Calculated properties

Crystal & Space group & Case & Method & Remark & Surface formation energy [J/m^2] \\
\hline
(11$\bar{2}$1)-oriented Ni$_4$RhIn surface & P3m1, no. 156 & - & DFT-r2SCAN & - & 1.68 \\
(2 1 1)-oriented V$_2$Co$_3$RhGa$_2$ surface & Pn$\bar{3}$m, no. 224 & - & DFT-r2SCAN & - & 2.45 \\
(4 0 $\bar{1}$)-oriented alpha-arsenic tritelluride surface & - & - & r2SCAN+rVV10 & - & 0.28 \\
MgTi4Fe2 & I4/mmm & (101) surface & DFT-r2SCAN & - & 1.71 \\
(2 1 0)-oriented ordered Mg$_{0.125}$Zn$_{0.875}$Co$_2$S$_4$ surface & P$\bar{4}$3m, no. 215 & no spin & DFT-r2SCAN & may be polar & 1.15 \\
(1 1 1)-oriented B20 chromium monosilicide surface & - & - & DFT-r2SCAN & - & 2.09 \\
(0 0 1)-oriented Ba$_2$Si(BF$_4$)$_2$F$_6$ surface & C2/m, no. 12 & - & DFT-r2SCAN & - & 0.25 \\
(2 1 1)-oriented NaBaTaReO$_6$ surface & F$\bar{4}$3m, no. 216 & - & DFT-r2SCAN & - & 1.43 \\
(1 1 0)-oriented SnSiS$_3$ surface & C2/m, no. 12 & - & r2SCAN+rVV10 & perhaps lowered by a distortion & 0.27 \\
(1 0 0)-oriented NaBaHgSb surface & P4/nmm, no. 129 & - & DFT-r2SCAN & - & 0.41 \\
(1 0 2)-oriented chalcopyrite BeCN$_2$ surface & - & - & DFT-r2SCAN & - & 2.03 \\
(1 1 0)-oriented MgMn$_2$Ga surface & I4/mmm, no. 139 & - & DFT-r2SCAN & - & 1.30 \\
(1 0 1)-oriented Mn$_4$Pd surface & I4/m, no. 87 & - & DFT-r2SCAN & - & 1.79 \\
Ag2BiIO6 & R-3 & (0001) surface & r2SCAN+rVV10 & - & 0.83 \\
(0 3 1)-oriented FeWBr$_3$Cl$_3$ surface & Pmma, no. 51 & - & r2SCAN+U+rVV10 & perhaps lowered by a distortion & 0.12 \\
K2TlBi2F10 & P4/m & (111) surface & DFT-r2SCAN & perhaps lowered by a distortion & 0.29 \\